Calculated properties

15R-silicon carbide, +0.8% uniaxial strain along [1-100] by mBJ → CBM effective mass 0.39 m_0 [experiment: unstrained SiC (15R, R3m): electron mass = 1 m_e]
Fe$_{9}$PdPt$_{2}$ (P4/mmm), -1.5% uniaxial strain along [001], other dimensions held by DFT-r2SCAN → net magnetic moment μ 2.25 Bohr magnetons per atom
AuBa$_{2}$Bi$_{3}$Pd$_{4}$ (P$\bar{4}$m2) by DFT-r2SCAN → E$_{form}$ -0.65 eV atom⁻¹
ordered RbCuS$_{0.5}$Te$_{0.5}$ (Amm2), -1.5% uniaxial strain along [010] by EV93 → theoretical E$_{gap}$ 1.72 eV
BiLaO$_{6}$Sn$_{2}$ (R$\bar{3}$), +1% uniaxial strain along [11-20] by DFT-r2SCAN → volume per atom 16.7 A^3/atom
H$_{2}$HfS$_{2}$ (C2/m) by r2SCAN+D3(BJ) → arithmetic mean of the Voigt and Reuss shear moduli 14.83 GPa, Hill Young's modulus E$_{H}$ 35.81 GPa, Poisson's ratio (Voigt–Reuss–Hill average) 0.208
AlO$_{6}$Pb$_{2}$Ta (Fm$\bar{3}$m) by MACE-MPA-0 (machine-learned potential) → bulk modulus B 166 GPa
AgNi2AlTe4 (I-42m) by r2SCAN+rVV10 → volume per atom 26.1 A^3/atom
PtNi7 (Cmmm), +2.4% biaxial strain in the (001) plane, other dimensions held by DFT-PBEsol (remark: doubtful) → energy relative to the unstrained structure 18.48 meV/atom
Ba$_{2}$S$_{5}$Y$_{2}$ (Ima2) by PET-OMAD-S (machine-learned potential) → bulk modulus B 47 GPa
AsLi$_{2}$O$_{4}$Y (P2/m) by SCAN+rVV10 (remark: doubtful: it includes the strain energy of another functional's geometry) → E$_{form}$ -2.30 eV atom⁻¹
NbPt3 (Pm-3m), +0.75% uniaxial strain along [001] by DFT-HSE06 → DOS within ~0.2 eV of E$_{F}$ 1.091 states/eV per atom, mean Fermi speed 3.072 10⁵ m/s
Na2LiAu3C6 (R32) by PET-OMat-S+D3(BJ) (machine-learned potential) → E$_{form}$ 0.29 eV atom⁻¹
cubic PbZrO3 (Pm-3m) by DFT (LDA) → theoretical E$_{gap}$ 2.34 eV
PtV2Ge4 (R-3m) by DFT-HSE06 → net magnetic moment μ 0.66 Bohr magnetons per atom
PdSb$_{3}$Ti$_{2}$ (P$\bar{4}$m2) by DFT-r2SCAN → C33 162.8 GPa, C44 24.24 GPa, Poisson's ratio (Voigt–Reuss–Hill average) 0.350, longitudinal sound speed in the polycrystalline material 4.497 km/s, polycrystalline shear wave velocity 2.161 km/s, Θ$_{D}$ (elastic) 265.0 K